First-principles data

amorphous InGaZnO4, O atom (bonded to 3 In and 1 Zn; 3.42 Å from the defect) at an O vacancy (charge 0; the missing O was bonded to 1 Ga and 3 Zn; nearest metals Zn at 1.7 Å, Zn at 1.8 Å, Ga at 1.8 Å, Zn at 2.6 Å and In at 3.4 Å) by LAK on r2SCAN geometries (remark: such values missed their lab check; a learned potential made the glass) → ¹⁷O NMR quadrupolar coupling parameter C_Q -2.90 MHz
amorphous In-Ga oxide (In:Ga = 1:2), O atom (bonded to 2 In and 2 Ga; 2.51 Å from the defect) at an O vacancy holding one H (charge -1; as H on metal; the missing O was bonded to 1 In and 3 Ga; nearest metals In at 2.0 Å, Ga at 2.1 Å, Ga at 2.2 Å, Ga at 2.4 Å and Ga at 3.2 Å) by LAK on r2SCAN geometries (remark: such values missed their lab check; a learned potential made the glass; metals trap two of the electrons, and in HSE06 such forms are almost never as stable as charge +1) → ¹⁷O NMR quadrupolar coupling parameter C_Q 2.36 MHz
amorphous Ga-Zn-O with Ga:Zn = 1:2, O atom (bonded to 2 Ga and 2 Zn; 3.41 Å from the defect) at an O vacancy (charge +2; the missing O was bonded to 1 Ga and 2 Zn; nearest metals Zn at 2.5 Å, Zn at 2.5 Å, Ga at 2.9 Å, Ga at 3.1 Å and Ga at 3.4 Å) by LAK on r2SCAN geometries (remark: such values missed their lab check; a learned potential made the glass; includes a lasting rearrangement of the glass) → ¹⁷O NMR quadrupolar coupling parameter C_Q 4.33 MHz
amorphous In-Zn oxide (In:Zn = 1:1), O atom (bonded to 3 In and 1 Zn; 2.76 Å from the defect) at an O vacancy holding two H (charge +2; as one H on metal and a hydroxyl; the missing O was bonded to 4 In; nearest metals In at 2.0 Å, In at 2.1 Å, In at 2.4 Å, In at 2.6 Å and In at 3.5 Å) by r2SCAN (remark: such values missed their lab check; a learned potential made the glass) → ¹⁷O NMR quadrupolar coupling parameter C_Q 1.68 MHz, ηQ 0.79
Ga₂O₃ (amorphous), O atom (bonded to 3 Ga at 1.86 to 1.95 Å), quenched sample no. 3, free of defects by r2SCAN (remark: such values missed their lab check; a learned potential made the glass) → ¹⁷O NMR quadrupolar coupling parameter C_Q 4.96 MHz, ηQ 0.43
amorphous Ga-Zn oxide (Ga:Zn = 2:1), O atom (bonded to 2 Ga and 1 Zn; 2.76 Å from the defect) at an O vacancy (charge +2; the missing O was bonded to 2 Ga and 2 Zn; nearest metals Ga at 1.8 Å, Zn at 2.3 Å, Zn at 2.6 Å, Ga at 2.6 Å and Zn at 3.0 Å) by LAK on r2SCAN geometries (remark: such values missed their lab check; a learned potential made the glass; includes a lasting rearrangement of the glass) → ¹⁷O NMR quadrupolar coupling parameter C_Q 6.05 MHz
amorphous mixed oxide of indium, gallium and zinc in the atomic proportions 1:2:1, O atom (bonded to 2 In and 2 Zn; 3.00 Å from the defect) at an O vacancy (charge 0; the missing O was bonded to 3 In and 1 Ga; nearest metals In at 1.3 Å, Ga at 2.0 Å, In at 2.4 Å, In at 2.5 Å and Zn at 3.1 Å) by HSE06 on r2SCAN geometries (remark: such values missed their lab check; a learned potential made the glass) → ¹⁷O NMR quadrupolar coupling parameter C_Q -2.05 MHz
amorphous Ga-Zn-O with Ga:Zn = 5:1, O atom (bonded to 1 Ga and 3 Zn; 2.79 Å from the defect) at interstitial H (charge -1; as H on metal; nearest metals Zn at 1.7 Å, Ga at 1.7 Å, Zn at 3.1 Å, Ga at 3.2 Å and Zn at 3.2 Å) by r2SCAN (remark: such values missed their lab check; a learned potential made the glass; usually not the lowest form at this charge; includes a lasting rearrangement of the glass) → ¹⁷O NMR quadrupolar coupling parameter C_Q 4.06 MHz, ηQ 0.58
amorphous In-Ga oxide (In:Ga = 2:1), O atom (bonded to 3 In and 1 Ga; 3.86 Å from the defect) at an O vacancy (charge 0; the missing O was bonded to 2 In and 1 Ga; nearest metals In at 1.5 Å, In at 1.8 Å, Ga at 1.9 Å, Ga at 3.5 Å and In at 3.6 Å) by LAK on r2SCAN geometries (remark: such values missed their lab check; a learned potential made the glass) → ¹⁷O NMR quadrupolar coupling parameter C_Q 2.92 MHz
amorphous mixed oxide of indium, gallium and zinc in the atomic proportions 10:1:1, O atom (bonded to 4 In; 2.85 Å from the defect) at interstitial H (charge -1; as H on metal; nearest metals In at 1.9 Å, In at 2.2 Å, In at 2.5 Å, In at 3.4 Å and In at 3.6 Å) by r2SCAN (remark: such values missed their lab check; a learned potential made the glass; usually not the lowest form at this charge; includes a lasting rearrangement of the glass) → ¹⁷O NMR quadrupolar coupling parameter C_Q 2.66 MHz, ηQ 0.74
amorphous In-Ga-Zn oxide (In:Ga:Zn = 2:1:1), O atom (bonded to 1 In, 2 Ga and 1 Zn at 1.87 to 2.32 Å), defect-free, quenched sample 7 by HSE06 on r2SCAN geometries (remark: such values missed their lab check; a learned potential made the glass) → ¹⁷O NMR quadrupolar coupling parameter C_Q 3.14 MHz
amorphous Ga-Zn-O with Ga:Zn = 1:1, O atom (bonded to 2 Ga and 2 Zn at 1.86 to 2.32 Å), quenched sample no. 2, free of defects by LAK on r2SCAN geometries (remark: such values missed their lab check; a learned potential made the glass; the sign means little, as η is near 1) → ¹⁷O NMR quadrupolar coupling parameter C_Q -3.16 MHz
amorphous mixed oxide of indium, gallium and zinc in the atomic proportions 3:1:2, O atom (bonded to 2 In and 1 Ga; 3.48 Å from the defect) at an O vacancy holding one H (charge -1; as H on metal; the missing O was bonded to 2 In and 1 Ga; nearest metals Ga at 1.8 Å, In at 2.2 Å, In at 2.4 Å, Ga at 3.4 Å and Zn at 3.5 Å) by r2SCAN (remark: such values missed their lab check; a learned potential made the glass; it may ionize in a larger cell; metals trap two of the electrons, and in HSE06 such forms are almost never as stable as charge +1; the sign means little, as η is near 1) → ¹⁷O NMR quadrupolar coupling parameter C_Q 5.10 MHz, ηQ 0.96
amorphous mixed oxide of indium, gallium and zinc in the atomic proportions 2:1:3, O atom (bonded to 2 In and 2 Zn; 2.39 Å from the defect) at interstitial H (charge -1; as a hydroxyl; nearest metals Ga at 2.4 Å, Zn at 2.5 Å, Zn at 2.5 Å, In at 2.5 Å and Zn at 2.6 Å) by LAK on r2SCAN geometries (remark: such values missed their lab check; a learned potential made the glass; it may ionize in a larger cell; metals trap two of the electrons, and in HSE06 such forms are almost never as stable as charge +1; includes a lasting rearrangement of the glass) → ¹⁷O NMR quadrupolar coupling parameter C_Q 3.20 MHz
amorphous In-Ga-Zn oxide (In:Ga:Zn = 5:1:6), O atom (bonded to 1 In and 3 Zn; 2.68 Å from the defect) at an O vacancy holding two H (charge +2; as one H on metal and a hydroxyl; the missing O was bonded to 1 In and 3 Zn; nearest metals Zn at 1.8 Å, In at 2.0 Å, Zn at 2.4 Å, Zn at 2.4 Å and In at 3.6 Å) by HSE06 on r2SCAN geometries (remark: such values missed their lab check; a learned potential made the glass; includes a lasting rearrangement of the glass) → ¹⁷O NMR quadrupolar coupling parameter C_Q 2.36 MHz
amorphous mixed oxide of indium, gallium and zinc in the atomic proportions 2:1:2, O atom (bonded to 2 Ga and 1 Zn; 2.61 Å from the defect) at an O vacancy holding one H (charge +1; as H on metal; the missing O was bonded to 3 In and 1 Ga; nearest metals Ga at 1.9 Å, In at 2.2 Å, In at 2.4 Å, In at 2.5 Å and Ga at 3.4 Å) by LAK on r2SCAN geometries (remark: such values missed their lab check; a learned potential made the glass) → ¹⁷O NMR quadrupolar coupling parameter C_Q 3.90 MHz